DFT results

Crystal, Symmetry, Theory, Result
Mn2B3, Cmcm, DFT (r2SCAN), average volume per atom 8.2 Å^3/atom
Ag2Mn2Fe(PO4)3, No. 5, r2SCAN+U, average volume per atom 11.5 Å^3/atom
DyPd15Sn4(115) surface, No. 123, DFT (r2SCAN), surface energy per unit area 1.32 J m-2
CrMn3P4, Pm, DFT (r2SCAN), D_calc 5.12 g/cc; formation energy ΔEcp relative to the most competing phases 13 meV/atom; cohesion energy 3.89 eV per atom; density of states at the Fermi energy 0.46 per eV per atom
eta-Mn3N2(112) surface, -, DFT (r2SCAN), surface energy per unit area 1.54 J m-2
K3MgCo2F9, P4/mmm, "PBEsol+DMFT at 600 K, paramagnetic", maximum root-mean-square z component of the instantaneous local moment in DMFT 2.94 Bohr magnetons; largest long-lived local moment along one axis in paramagnetic DMFT 2.90 Bohr magnetons; DMFT band gap in the paramagnetic phase 5.28 eV
Li2SnV3O8, No. 9, PBEsol+U+V (each end's U and V by linear response), PBEsol+U+V mean deinsertion voltage from the starting composition to the Li-free host 3.62 V
Co4InGe3(11-20) surface, No. 146, DFT (r2SCAN), surface energy per unit area 1.19 J m-2